HSE06 run on α′-Ga₂S₃ in No. 9, point defect Sb_S (site 1 of 3), 1 in 24 finished: ΔE_sub = 2.39 eV
r2SCAN run on Au2Ag3 in I4/mmm, Zn substituting for Ag (next to 4 Ag and 8 Au), 1 in 15 finished: ΔE_sub = -0.23 eV
r2SCAN+rVV10 run on Nb1 Se8 Ta1 W2 in No. 156, vanadium incorporated on the W sublattice (site 2 of 2), 1 in 8 finished: ΔE_sub = -0.42 eV
SevenNet-l3i5 (machine-learned potential) run on NbNiB in P-62m, Co substituting for Ni, 1 in 9 finished: ΔE_sub = 0.13 eV
SevenNet-0 (machine-learned potential) run on Bi1 Sb2 Te3 in No. 164, point defect Se_Te (next to 3 Sb), 1 in 24 (remark: doubtful: it includes the strain energy of another functional's geometry) finished: ΔE_sub = -0.12 eV
PBEsol run on Al1 As6 Ga7 P2 in No. 160, point defect Fe_Ga (site 6 of 7), 1 in 21 (remark: doubtful: it relaxed to a cell whose proportions differ from the given one's by over 8%) finished: ΔE_sub = 1.92 eV
GAM run on SnSiGe2 in P-4m2, Ga substituting for Si (site 2 of 2), 1 in 6 (remark: doubtful: it includes the strain energy of another functional's geometry) finished: ΔE_sub = -0.05 eV
r2SCAN run on Ag4 Mg1 Y3 in No. 123, point defect Cu_Ag, 1 in 16 finished: ΔE_sub = 0.29 eV
r2SCAN+rVV10 run on Al5 Co2 Hf1 in No. 139, point defect Mn_Co, 1 in 8 (remark: doubtful: it includes the strain energy of another functional's geometry) finished: ΔE_sub = 0.54 eV
HSE06 run on scheelite-type ZrSiO₄, point defect Ru_Zr, 1 in 4 (remark: doubtful: it includes the strain energy of another functional's geometry) finished: ΔE_sub = 10.28 eV
r2SCAN+rVV10+SOC run on SnSbAs2 in R3m, Pb substituting for Sb, 1 in 7 (remark: doubtful: it includes the strain energy of another functional's geometry) finished: ΔE_sub = -0.09 eV
PBEsol run on In7 Sn3 in No. 186, point defect Hg_In (6-fold site), 1 in 28 finished: ΔE_sub = -0.17 eV
r2SCAN run on Ag1 Bi2 Pd9 in No. 123, point defect Au_Pd (site 2 of 4), 1 in 18 finished: ΔE_sub = 0.22 eV
HSE06 run on ringwoodite (Mg₂SiO₄), point defect Re_Mg, 1 in 8 (remark: doubtful: it includes the strain energy of another functional's geometry) finished: ΔE_sub = 6.66 eV
r2SCAN run on Pd2In3 in P-3m1, Y substituting for In (11-fold site), 1 in 18 finished: ΔE_sub = -0.61 eV
HSE06 run on Cu4 Hf2 Ni3 in No. 12, point defect Sc_Hf, 1 in 8 (remark: doubtful: it includes the strain energy of another functional's geometry) finished: ΔE_sub = -0.14 eV